r²SCAN gives Sc3AgAu [Cmcm] a Sc 3d projected DOS at the Fermi level (states/eV per Sc atom) of 0.82, an Ag 4d projected DOS at the Fermi level (states/eV per Ag atom) of 0.073 and an Au 5d projected DOS at the Fermi level (states/eV per Au atom) of 0.083.

r²SCAN gives Ba3Mn3N5 [P-1] an atomic volume of 17.1 Å^3/atom.